DFT results

compound	symmetry	theory	heat of formation [eV per atom]
Mg10Mn3O16	C2/m	r²SCAN+U	-2.7